First-principles data

| formula | space group | case | theory | remark | effective defect formation energy in the stoichiometric compound at low temperature [eV] |
|---|---|---|---|---|---|
| Al3Zr | Pm-3m | Al on Zr's site | PBEsol + dilute-defect thermodynamics | not checked against measurements | 1.45 |
| CoSi (cobalt monosilicide) | #198 | interstitial Si, forcing a single Co atom off its regular site | RPBE + dilute-defect thermodynamics | not checked against measurements; may not be converged with the cell's size | 5.92 |
| TiAl2 | #65 | interstitial Ti, axes labelled so that a is shorter than b | r²SCAN + dilute-defect thermodynamics | not checked against measurements | 4.33 |
| NiSi2 | Fm-3m | interstitial Ni | PBEsol + dilute-defect thermodynamics | not checked against measurements; the real crystal may never be dilute in its defects | 2.24 |
| Al3Ni2 | #164 | interstitial Al | r²SCAN + dilute-defect thermodynamics | not checked against measurements | 0.68 |
| Os2Al3 | I4/mmm | Al vacancy, the 2a Al site | RPBE + dilute-defect thermodynamics | not checked against measurements | 3.51 |
| Mo3Si (trimolybdenum silicide) | #223 | interstitial Si | PBEsol + dilute-defect thermodynamics | not checked against measurements; a host atom left its site as it relaxed | 6.61 |
| RhSi (rhodium silicide) | #62 | interstitial Si | PBEsol + dilute-defect thermodynamics | not checked against measurements; may not be converged with the cell's size; may depend on the cell's size | 2.91 |
| VSi2 | P6222 | Si on V's site | r²SCAN + dilute-defect thermodynamics | not checked against measurements | 3.46 |
| YSi (yttrium monosilicide) | #63 | interstitial Y | RPBE + dilute-defect thermodynamics | not checked against measurements | 6.47 |
| AlCu | #12 | vacancy on the Al sublattice, Al(2d) site, cell angle β = 125° | RPBE + dilute-defect thermodynamics | not checked against measurements | 0.86 |
| HfAl3 | #139 | vacancy on the Al sublattice, Al site (2b) in the TiAl3-type structure | r²SCAN + dilute-defect thermodynamics | not checked against measurements | 2.12 |
| Ni2Si (dinickel silicide) | #62 | vacancy on the Ni sublattice, Ni 4c site with nearest-neighbor Si at 2.29 Å | RPBE + dilute-defect thermodynamics | not checked against measurements | 0.83 |
| Zr3Al | Pm-3m | interstitial Al | PBEsol + dilute-defect thermodynamics | not checked against measurements; a host atom left its site as it relaxed | 4.09 |
| Al5Mo | R-3c | Mo on Al's site, the 18e Al site | PBEsol + dilute-defect thermodynamics | not checked against measurements | 2.17 |
| Ru2Si | #62 | Si on the Ru site, Ru 4c site with nearest-neighbor Si at 2.44 Å | r²SCAN + dilute-defect thermodynamics | not checked against measurements | 1.23 |
| WSi2 | I4/mmm | W vacancy | PBEsol + dilute-defect thermodynamics | not checked against measurements | 2.03 |
| HfSi2 | Cmcm | Si on Hf's site | RPBE + dilute-defect thermodynamics | not checked against measurements | 1.45 |
| Al3Zr4 | #191 | vacancy on the Zr sublattice, Zr site, Wyckoff 2e | RPBE + dilute-defect thermodynamics | not checked against measurements | 2.04 |
| TiSi (titanium monosilicide) | #62 | Ti on the Si site | r²SCAN + dilute-defect thermodynamics | not checked against measurements; it's magnetic in only some functionals | 3.32 |
| Pd2Si (palladium silicide) | #189 | Pd on the Si site, Wyckoff position 1b (Si) | PBEsol + dilute-defect thermodynamics | not checked against measurements; the crystal distorts easily, so it may depend on the cell; a host atom left its site as it relaxed; may depend on the cell's size | 3.49 |
| Al2Lu | Fd-3m | interstitial Al | PBEsol + dilute-defect thermodynamics | not checked against measurements; a host atom left its site as it relaxed | 3.77 |
| CaSi (calcium monosilicide) | #63 | Ca on the Si site | r²SCAN + dilute-defect thermodynamics | not checked against measurements | 3.56 |
| AlMo3 | #223 | vacancy on the Mo sublattice | RPBE + dilute-defect thermodynamics | not checked against measurements | 3.02 |
| PdSi | Pnma | interstitial Pd | RPBE + dilute-defect thermodynamics | not checked against measurements | 1.99 |
| AlCu3 | #59 | interstitial Al, axes labelled so that a is shorter than b | PBEsol + dilute-defect thermodynamics | not checked against measurements; a host atom left its site as it relaxed; may not be converged with the cell's size; may depend on the cell's size | 3.62 |
| Hf2Si (dihafnium silicide) | #140 | interstitial Hf | r²SCAN + dilute-defect thermodynamics | not checked against measurements | 7.71 |
| AlRe2 | #139 | interstitial Al | RPBE + dilute-defect thermodynamics | not checked against measurements; a host atom left its site as it relaxed | 7.05 |
| Al3V (vanadium trialuminide) | #139 | vacancy on the Al sublattice, Al on 4d in the ideal crystal, tetragonal D0_22 polymorph | PBEsol + dilute-defect thermodynamics | not checked against measurements | 1.91 |
| Mo3Al8 | #12 | Al on the Mo site, Mo(4i), β = 101° | PBEsol + dilute-defect thermodynamics | not checked against measurements | 1.71 |
| PtSi | Pnma | Pt vacancy | r²SCAN + dilute-defect thermodynamics | not checked against measurements; the crystal distorts easily, so it may depend on the cell | 0.28 |
| CuAl2 (copper dialuminide) | #140 | Cu on the Al site | RPBE + dilute-defect thermodynamics | not checked against measurements | 0.57 |